Simulation summary

compound, space group, theory, average DOS within approximately ±0.2 eV of the Fermi level [states/eV per atom]
Pb2TiMoO6, I4/m, vdW-DF2, 0.479
C40 TaSi2, -, GGA-PBE, 0.332